[r2SCAN] orthorhombic BaNi2Ga3 in Cmcm, orthorhombic: mass per unit volume = 7.26 g/cc, energy relative to competing phases = -28 meV atom⁻¹, cohesive energy (E_coh) = 3.79 eV atom⁻¹, DOS(EF) = 0.47 per eV per atom
[r2SCAN] orthorhombic LaNiIn2 in Cmcm, orthorhombic, (010) face: r²SCAN barrier height Eb for dissociative chemisorption of gaseous NH3 = 0.03 eV, kinetic barrier to dissociation of surface-bound NH3 with the r2SCAN meta-GGA = 0.86 eV, transition-state energy ETS for dissociative adsorption of NH3 (r²SCAN) = 0.03 eV, Ead (intact NH3, r2SCAN) = -0.83 eV, r²SCAN co-adsorption energy of adjacent NH3 fragments = -1.20 eV